Calculated properties

[PBE] spinel zinc indate (No. 227), +1% biaxial strain in the (001) plane: volume per atom = 13.4 Å³ per atom
[PBEsol] Li2CoGeO4 (P2/m), +2% uniaxial strain along [010], other dimensions held: net magnetization = 0.38 μB/atom
[LDA] La2CoMnO6 (lanthanum cobalt manganese oxide) (No. 225): density ρ = 7.637 g/cm³, ⟨d_NN⟩ = 2.033 angstrom, unit cell dimension a = 7.514 angstrom, average Co-site bond length (6 nearest neighbors) = 1.880 angstrom
[PBEsol] MgCd2HgS4 (No. 1): calculated bandgap = 1.05 eV
[PBEsol] Nb3CrN4 (No. 44), at 6 GPa: volume per atom = 9.8 Å³ per atom
[PBEsol] Hf2Nb2VC5 (R3m), at 1.5 GPa: volume per atom = 11.0 Å³ per atom
[MACE-MPA-0 (machine-learned potential)] Pb2HfRuO6 (No. 99) (remark: without LO-TO splitting): highest optical phonon frequency at Γ = 720 cm^-1
[PBEsol] Cu2InGaTe4 (No. 82), +1.5% uniaxial strain along [001]: strain energy = 0.773 meV atom⁻¹, uniaxial stress σ (positive in tension) = 0.631 GPa
[PBE] SnBiGaSe4, atomically thin sheet (remark: doubtful): electron affinity = 5.03 eV
[PBEsol] CsHgIBr2 (No. 123) (remark: doubtful: it includes the strain energy of another functional's geometry): enthalpy of formation = -1.10 eV per atom
[optB88-vdW] HfVRe (No. 74), +2% uniaxial strain along [100]: density of states within about 0.2 eV of the Fermi energy = 0.534 states/eV per atom
[PET-OMat-S+D3(BJ) (machine-learned potential)] Cd5HgS6 (Cm), +1.5% biaxial strain in the (001) plane: strain energy = 3.300 meV atom⁻¹, average in-plane stress (σ_xx + σ_yy)/2 (tensile > 0) = 1.380 GPa
[LDA] Sn2S2SeTe (No. 156), +1.5% biaxial strain in the (0001) plane: volume per atom = 24.8 Å³ per atom
[r2SCAN+D3(BJ)] Ga4TeSeS2, atomically thin sheet, +2% biaxial strain in its plane: calculated bandgap = 1.83 eV
[SCAN] HfMoN2 (No. 187): density of states within about 0.2 eV of the Fermi energy = 0.227 states/eV per atom, mean Fermi velocity ⟨v_F⟩ = 2.231 10⁵ m/s
[SevenNet-l3i5 (machine-learned potential)] ZrNb3C2N2 (No. 164), P-3m1 order with 12% unlike pairs: volume per atom = 11.6 Å³ per atom